We ran a mean-field microkinetic model on optB88-vdW//rev-vdW-DF2 (worse than guessing on published processes) on thermal ALD of Ni2Al3 on Al-terminated Ni2Al3(10-11) from Ni(PF3)4, then Al(C2H5)3 (doses: 10 Pa for 2 s then 100 Pa for 10 s, with 5 s purges) (remark: this model missed its lab check; the cycles deposit an excess of the co-reactant's metal, with solid Al4C3 favoured; the co-reactant alone keeps depositing its own metal) and found that its net Al growth per cycle (200 °C) is 5.4 atoms/nm² and its net Ni growth per cycle (200 °C) is 0.00 atoms/nm².

We ran a mean-field microkinetic model on optB88-vdW//rev-vdW-DF2 (worse than guessing on published processes) on thermal ALD of NiAl on Al-terminated NiAl(100) from Ni(EtCp)2, then Al(CH3)3, then H2 (doses: 10 Pa for 2 s then 100 Pa for 10 s then 100 Pa for 10 s, with 5 s purges) (remark: this model missed its lab check; the model has no sink for the precursor's carbon, so any that stays limits growth; no growth of NiAl, with solid C favoured; that may be false, as this functional puts deposition too far uphill; not yet steady) and found that its net Al growth per cycle (100 °C) is 0.0051 atoms/nm² and its net Ni growth per cycle (100 °C) is 0.0070 atoms/nm².